tetragonal BeMn2As2 (space group P42/nmc), (112) surface / DFT-r2SCAN / surface energy per unit area: 0.80 J/m2
cubic PtCoFe6 (space group Pm-3), (321) surface / DFT-r2SCAN / surface energy per unit area: 2.31 J/m2
orthorhombic Co3C (tricobalt carbide) (space group Pnma), (001) surface / DFT-r2SCAN / surface energy per unit area: 2.23 J/m2
tetragonal Cu3NbS4 (copper niobium sulfide) (space group I-4), (001) surface / DFT-r2SCAN / surface energy per unit area: 0.12 J/m2
tetragonal C5H4 (space group I-42m), (210) surface / r²SCAN+rVV10 / surface energy per unit area: 0.18 J/m2
tetragonal Pt2CoFe6 (space group I4/mmm), (109) surface / DFT-r2SCAN / surface energy per unit area: 2.09 J/m2
Cd2MnO4 (space group Pbam), (010) surface / r²SCAN+U / surface energy per unit area: 1.36 J/m2
rhombohedral BaRb2Te2O8 (space group R-3m), (0001) surface / DFT-r2SCAN / surface energy per unit area: 0.25 J/m2
NiAs-type MgTe (space group P63/mmc), (0001) surface / r²SCAN+rVV10 (remark: perhaps lowered by a distortion) / surface energy per unit area: 0.16 J/m2
cubic Sn3AlMn8Nb3Ta (space group Pm-3m), (210) surface / DFT-r2SCAN / surface energy per unit area: 1.65 J/m2
tetragonal ScCsO2 (space group I-42d), (101) surface / r²SCAN+rVV10 / surface energy per unit area: 0.93 J/m2
hexagonal SnS2 (tin(IV) sulfide) (space group P63/mmc), (11-28) surface / r²SCAN+rVV10 (remark: perhaps lowered by a distortion) / surface energy per unit area: 0.28 J/m2
tetragonal MoIr2O6 (space group P42/mnm), (103) surface / DFT-r2SCAN / surface energy per unit area: 1.69 J/m2
monoclinic SiO2 (silicon dioxide) (space group P2), (001) surface / r²SCAN+rVV10 / surface energy per unit area: 0.44 J/m2 [experimental value: SiO2 (amorphous): mean surface energy = 0.259 J/m² (296 K, surface in air, HF solution calorimetry)]
CNCl (space group Pmmn), (110) surface, another cut / DFT-r2SCAN / surface energy per unit area: 0.06 J/m2
tetragonal AlFe16Ti4Si11 (space group I4/mmm), (112) surface, no spin / DFT-r2SCAN / surface energy per unit area: 2.67 J/m2